1. PdCo2Ge2 (P4/mbm), (100) surface, 10.2 Å film: CHGNet 0.3.0 (machine-learned potential) surface energy 1.00 J/m2
2. TiV₂WN₂ (Imm2), (100) slab, 7.9 Å film: SCAN+rVV10 (remark: doubtful: it includes the strain energy of another functional's geometry) surface energy 2.43 J/m2
3. Ba₃Sr₂Ca (Cmmm), (100) slab, 9.9 Å film: r2SCAN+SOC (remark: doubtful: it includes the strain energy of another functional's geometry) surface energy 0.37 J/m2
4. HfCoGe₂ (P4/nmm), (100) slab, 11.3 Å film: r2SCAN+rVV10 surface energy 2.06 J/m2
5. disodium cyanamide (C2/m), (100) slab, 7.1 Å film: PET-MAD-S 1.6 (machine-learned potential) surface energy 0.69 J/m2
6. elpasolite K₂NaCrF₆, (110) slab, 11.7 Å film: LDA (remark: doubtful: it includes the strain energy of another functional's geometry) surface energy 0.58 J/m2
7. cesium lead bromide (Cmcm), (100) slab, 6.7 Å film: r2SCAN surface energy 0.23 J/m2
8. YFeIrSi₂ (I4̄m2), (100) slab, 8.0 Å film: r2SCAN surface energy 2.09 J/m2
9. PtNiO₂ (R3̄m), (112̄0) slab, 4.3 Å film: PBEsol (remark: not the ground state) surface energy 1.41 J/m2
10. In₅N₂P₂Sb (I4̄m2), (100) slab, 5.9 Å film: LDA (remark: doubtful: it includes the strain energy of another functional's geometry) surface energy 0.77 J/m2
11. Sc₂Cu₂Sn (P4/mbm), (101) slab, 9.3 Å film: PBEsol surface energy 1.58 J/m2
12. Ba₂GaSe (Cmcm), (100) slab, 9.4 Å film: vdW-DF-C09 (remark: doubtful: it includes the strain energy of another functional's geometry) surface energy 0.85 J/m2
13. HfCrAl₄ (Pmma), (001) slab, 19.7 Å film: r2SCAN surface energy 1.06 J/m2
14. Y2Ag2Sn (P4/mbm), (100) surface, 15.2 Å film: HSE06 (remark: doubtful: it includes the strain energy of another functional's geometry) surface energy 1.03 J/m2
15. ordered PbSe₀.₅Te₀.₅ (I4₁/amd), (100) slab, 6.3 Å film: PET-OMat-S (machine-learned potential) surface energy 0.08 J/m2
16. AuAl8 (I4/mmm), (100) surface, 8.5 Å film: HSE06 (remark: doubtful: it includes the strain energy of another functional's geometry) surface energy 1.05 J/m2
17. scandium monosulfide (P6₃/mmc), (101̄0) slab, 6.1 Å film: rev-vdW-DF2 (remark: doubtful: it includes the strain energy of another functional's geometry) surface energy 1.11 J/m2
18. LaIr₂B₂C (I4/mmm), (100) slab, 5.8 Å film: r2SCAN surface energy 2.16 J/m2
19. Y3Pd2Zn (P-3m1), (10-10) surface, 12.8 Å film: PBEsol surface energy 1.22 J/m2
20. Hf₃Cr₂N₅ (I4/mmm), (110) slab, 8.8 Å film: r2SCAN surface energy 1.28 J/m2
21. Ag₂GeS₂Te (Imm2), (010) slab, 17.8 Å film: HSE06 surface energy 0.19 J/m2
22. Al₂B₂P₃Sb (R3m), (112̄0) slab, 3.7 Å film: r2SCAN surface energy 0.65 J/m2
23. Ti₂WMoC₄ (R3m), (112̄0) slab, 6.1 Å film: HSE06 (remark: doubtful: it includes the strain energy of another functional's geometry) surface energy 3.00 J/m2
24. La₂Pt₆Zn (P3̄m1), (0001) slab, 6.1 Å film: PBEsol surface energy 1.02 J/m2
25. GaAs (P42/mnm), (100) surface, 13.8 Å film: CHGNet 0.3.0 (machine-learned potential) surface energy 0.14 J/m2; vs measured: GaAs (zinc-blende, F-43m): surface energy = 0.86 J/m² ((110) face)
26. Nb₃WCN₃ (P3m1), (112̄0) slab, 4.4 Å film: MACE-MPA-0 (machine-learned potential) surface energy 2.33 J/m2
27. ordered Hg₀.₂Zn₀.₈Te (Imm2), (100) slab, 6.5 Å film: PBEsol surface energy 0.31 J/m2
28. YRhAl₄Ge₂ (R3̄m), (112̄0) slab, 8.2 Å film: optB88-vdW (remark: doubtful: it includes the strain energy of another functional's geometry) surface energy 1.33 J/m2
29. RhPd₃ (I4/mmm), (100) slab, 5.8 Å film: HSE12s (remark: doubtful: it includes the strain energy of another functional's geometry) surface energy 1.60 J/m2
30. BaIrNiAs₂ (I4̄m2), (100) slab, 4.0 Å film: PBEsol surface energy 0.87 J/m2
31. LaPdGeP (P4/nmm), (100) slab, 6.2 Å film: r2SCAN+SOC (remark: doubtful: it includes the strain energy of another functional's geometry) surface energy 1.26 J/m2
32. BaSr₃Sb₂O (I4mm), (100) slab, 9.9 Å film: r2SCAN surface energy 0.74 J/m2